DFT results

crystal, space group, case, functional, remark, result
amorphous HfO2 with 6.7 OH per nm², -, "reaction MoF6 → MoF5* + F* (with one of the surface's O pulled off it and onto the Mo in the product's settled form), 1.19 nm² cell", r2SCAN+rVV10, this method missed its lab check on barriers; a higher saddle may lie on the way; includes a rearrangement of the surface; one patch of a glass that a learned potential made; other bonds change too, activation barrier (from the adsorbed state) 0.52 eV
the gas-phase dissociative electron attachment e⁻ + CF3SH → CF2SH⁻ + F, -, parent molecule: trifluoromethanethiol, ωB97M-V//ωB97X-D3(BJ), not checked against measurements, thermochemical threshold energy at 0 K 3.69 eV
Zn atom adsorbed on Mo(110) at a Zn precoverage of 14.3 nm⁻², -, 1.12 nm² cell, rev-vdW-DF2, -, net Bader charge on the adsorbate 0.01 e; work function change on adsorption -0.18 eV; highest harmonic wavenumber of the adsorbate 104 cm-1
bixbyite indium oxide, -, "interstitial Zn, in the lowest form on its migration path", GGA-PBEsol, not checked against measurements, "relaxation volume (charge +2, Fermi level at the valence band top) 8.8 Å³; relaxation volume (charge +2, Fermi level at the conduction band bottom) 19.4 Å³"
polar Pca21 HfO2 containing 6.25 Al atoms per 100 cation sites and 1.56 compensating vacancies per 100 O sites (dopants successively filling adjacent cation sheets normal to [001]), -, "stress-free, Hf30Al2O63 cell", r2SCAN+rVV10, -, effective coordination number of Al 4.7; mean bond length of Al 1.881 Å; effective coordination number of Hf 6.7; mean bond length of Hf 2.126 Å; effective coordination number of O 3.3; mean bond length of O 2.106 Å
(010) surface of antipolar orthorhombic (Pbca) Hf0.5Zr0.5O2, -, "long axis a, with water at a chemical potential of -1.5 eV from a free molecule's energy at 0 K, lowest termination found", r2SCAN+rVV10, not checked against measurements, water coverage 3.9 H2O per nm²
polar orthorhombic (Pca21) Hf0.5Zr0.5O2 with Pb on 6.25% of the cation sites and compensating vacancies on 3.12% of the O sites, -, "stress-free, one quasi-random Hf15Zr15Pb2O62 cell, single domain, axis 1 the long one and 3 along the polarization as counted from fluorite", DFT-LDA, not checked against measurements, "piezoelectric constant d33 -2.9 pm/V; piezoelectric constant d31 -1.2 pm/V; piezoelectric constant d32 -3.5 pm/V; piezoelectric constant d15 -1.6 pm/V; piezoelectric constant d24 7.9 pm/V; piezoelectric constant d33,f of a clamped film (along c) -4.49 pm/V"
rock salt GaN with Mg on 12.5% of the cation sites and Si on 12.5% of the cation sites, -, "stress-free, one quasi-random Ga36Mg6Si6N48 cell", r2SCAN meta-GGA, the same calculation in r2SCAN+rVV10 missed its lab check, energy relative to the wurtzite phase 769.1 meV per formula unit
substitutional nitrogen impurity (N_O) in amorphous InGaZnO4, -, "at an O site originally bonded to Ga at 1.90 Å, Zn at 2.13 Å, In at 2.18 Å, In at 2.25 Å", HSE06 (relaxed in HSE06), "a learned potential made the glass; not checked against measurements, and a related check on crystals missed; one site in one model", effective correlation energy U -0.07 eV
a-InZnO (In:Zn = 1:2), -, "O atom (neighbours Zn at 1.90 Å (which has 4 O), Zn at 1.91 Å (4 O), Zn at 1.93 Å (3 O); 3.62 Å from the defect) at an O vacancy holding one H (charge -1; as H on metal; the missing O was bonded to 1 In and 3 Zn; nearest metals In at 1.9 Å, Zn at 1.9 Å, Zn at 2.3 Å, Zn at 2.4 Å and Zn at 3.6 Å)", r2SCAN meta-GGA, "not checked against measurements; a learned potential made the glass; it may ionize in a larger cell; metals trap two of the electrons, and in HSE06 such forms are almost never as stable as charge +1; without the cell's charged background, about 0.2 eV higher per unit of positive charge; with the core hole its sign may differ", initial-state O 1s binding-energy shift (relative to its element's mean in the defect-free film) -0.73 eV; initial-state O 1s binding-energy shift (relative to the same atom without the defect) -0.72 eV
a 4-atom Rh cluster on bare β-Mo2N(001), -, "lowest form found, unreacted with the surface", r2SCAN+rVV10, this method missed its lab check; the slab's magnetism may be an artefact, binding energy per atom against isolated adatoms (positive if bound) 0.03 eV; energy per atom relative to the bulk metal 0.61 eV; binding energy per atom against free atoms (positive if bound) 5.17 eV
low quartz (silica), -, "complex formed by a P-for-Si substitution and an As-for-Si substitution, charge +1, spin 1/2, about C1 symmetry, nucleus: As with 4 O at 1.72 to 2.01 Å, part of the defect and with the most spin", HSE06 hybrid DFT, this charge is never the stable one; the isotropic part lacks core polarization; in a test radical the isotropic part was over 25% off the all-electron value, isotropic ⁷⁵As hyperfine coupling a 4532 MHz; axial ⁷⁵As hyperfine coupling b (A∥ = a + 2b) 93.5 MHz
wurtzite beryllium oxide, P63mc, "Cr-for-Be substitution, charge -1, 5 unpaired electrons, no free-carrier scattering, 1e20 defects/cm³, averaged over directions", HSE06 (partly with r2SCAN force constants) + T-matrix and Boltzmann transport, the same calculation in r2SCAN missed its lab check on dopants that give free carriers; the defect's scattering is probably a little low; leaves out scattering by the defect's spin or reorientation, lattice thermal conductivity at 300 K (free paths limited by boundaries to 20 nm) 42.7 W/(m K); lattice thermal conductivity at 300 K (free paths limited by boundaries to 100 nm) 87.0 W/(m K); lattice thermal conductivity at 300 K (free paths limited by boundaries to 1000 nm) 128 W/(m K)
O vacancy with added NH near the interface of amorphous Al2O3 on amorphous InGaZnO4, -, 0.6 Å into the amorphous Al2O3 from interface 1, r2SCAN meta-GGA, one site in one model; a lower structure may be missing; the passivant doesn't stay bonded at the defect; not checked against measurements, binding energy (positive if bound) relative to a free NH radical (charge +2 before and after) 0.80 eV; binding energy (positive if bound) relative to a free NH radical (Fermi level at the VBM of amorphous InGaZnO4) 0.80 eV; binding energy (positive if bound) relative to a free NH radical (Fermi level at mid-gap of amorphous InGaZnO4) 1.70 eV; binding energy (positive if bound) relative to a free NH radical (Fermi level at the CBM of amorphous InGaZnO4) 3.21 eV
a-InGaO (In:Ga = 1:2), -, "O atom (bonded to 2 In and 1 Ga at 1.81 to 2.18 Å), defect-free, quenched sample 2", r2SCAN with semicore states, such values missed their lab check; a learned potential made the glass, quadrupole coupling C_Q of ¹⁷O 5.09 MHz
IrI2* → IrI* + I* on Ir(111), -, -, RPBE//rev-vdW-DF2, -, activation barrier from the adsorbed reactant 0.33 eV